compound	space group	theory	remark	heat of formation [eV atom⁻¹]
BaGa2Se2Te2	Cccm, orthorhombic	GGA-PBEsol	-	-0.91
AgAuGa2Se4	I-4, tetragonal	DFT-LDA	doubtful: it includes the strain energy of another functional's geometry	-0.32
Mo3Te2SSe3	Cm, monoclinic	rVV10	-	-0.51
WPd3In2	P4/mmm, tetragonal	AM05	-	-0.22
Ti6Al2As	P-62m, hexagonal	PET-OMAD-S (machine-learned potential)	-	-0.47
Rb2CaCl2Br2	I4/mmm	r2SCAN+rVV10	-	-2.43
Hf2TiCN	R3m, rhombohedral	SCAN+rVV10	doubtful: it includes the strain energy of another functional's geometry	-1.30
V2MoRh	P4/mmm	MACE-MPA-0 (machine-learned potential)	-	-0.24